DFT results

HSEsol predicts that YTiB4 (Pmma) (2 + 2 superlattice) has a calculated energy gap of 0.00 eV.
DFT-PBEsol gives Cd3ZnSeTe3 (Cm) a ΔH_f of -0.42 eV per atom.